First-principles data

With hybrid DFT (HSE06), we obtain for orthorhombic Al₂N₄Sr₃ (Pnna) a calculated band-gap energy of 3.0 eV. With DFT (r2SCAN), we obtain for tetragonal BaNRhSi (P4/nmm) a reflectance (λ = 450 nm) of 35 %, a reflectance (λ = 550 nm) of 38 %, a reflectance (λ = 633 nm) of 40 % and a reflectance (λ = 650 nm) of 40 %. With DFT (r2SCAN), we obtain for rhombohedral AgSbSe₂ (R-3m) a mean atoms-in-molecules (AIM) basin volume for Ag of 19.6 Å3, a mean atoms-in-molecules (AIM) basin volume for Sb of 22.4 Å3 and a mean atoms-in-molecules (AIM) basin volume for Se of 26.7 Å3. Calculations on hexagonal FSb₃Y₅ (P6₃/mcm) with DFT (r2SCAN) yield a F 2p orbital occupancy per atom of 5.6 and an occupied F 2p band center relative to the Fermi level of -7.86 eV. Calculations on monoclinic S₃Tl₄ (P2₁/c) with hybrid DFT (HSE06) yield a calculated band-gap energy of 1.4 eV. Calculations on orthorhombic FeInMgO₄ (Imma) with r²SCAN+U yield an elastic stiffness C11 of 260 GPa, an elastic stiffness C12 of 102 GPa, an elastic stiffness C13 of 124 GPa, an elastic stiffness C22 of 288 GPa, an elastic stiffness C23 of 133 GPa and an elastic stiffness C33 of 252 GPa. With DFT (r2SCAN), we obtain for tetragonal Au₄Cu₅Ta (P4/mmm) an electronic density of states at the Fermi level N(EF) of 0.36 per eV per atom. Calculations on orthorhombic MgPrRh (Pnma) with DFT (r2SCAN) yield a real part ε1 of the complex permittivity for 633 nm light of 2.2 and an absorptive part ε2 of the complex permittivity for 633 nm light of 22. Calculations on C28H22Cl4O4 (P-1) with hybrid DFT (HSE06) yield a calculated min. direct gap of 1.31 eV and a calculated E_gap with SO coupling of 1.24 eV. Calculations on orthorhombic InMg₂Rh₃ (Cmmm) with DFT (r2SCAN) yield a L* of 78, an a* value of 1, a CIE 1976 b* coordinate of 1 and a C* of 1. Calculations on monoclinic Na₂O₄PdPt (P2/m) with DFT (r2SCAN) yield a Pt–O nearest-neighbor distance of 2.03 Å, a Pd–O nearest-neighbor distance of 2.05 Å and a Na–O nearest-neighbor distance of 2.27 Å. With DFT (r2SCAN), we obtain for orthorhombic CSbY₃ (Cmcm) an occupied Sb 5p band center relative to the Fermi level of -2.90 eV. With r²SCAN+U, we obtain for Ba2PuO2(PO4)2 (C2/m) a Vzz(Ba) of 8.45 ×10²¹ V/m², an EFG asymmetry (Ba) of 0.25, a magnitude of CQ(Ba) of 48.2 MHz, a position of the highest-frequency peak in the barium NQR spectrum of 24.4 MHz, a Vzz(P) of -2.58 ×10²¹ V/m² and an EFG asymmetry (P) of 0.84. With DFT (r2SCAN), we obtain for HfZrNi4 (F-43m) a DOS at the Fermi level (SOC included) of 0.75 per eV per atom and a cohesive energy Ec including the spin-orbit interaction of 5.40 eV/atom. Calculations on rhombohedral Sb₄Te₃ (R-3m) with r²SCAN+rVV10 yield a ΔHf of -0.1 eV/atom. Calculations on Ca3NiPd6Pt2 (R-3m) with DFT (r2SCAN) yield a N_3d(EF) of Ca in states/(eV·Ca atom) of 0.11, a N_3d(EF) of Ni in states/(eV·Ni atom) of 0.69, a N_4d(EF) of Pd in states/(eV·Pd atom) of 0.63 and a N_5d(EF) of Pt in states/(eV·Pt atom) of 0.92.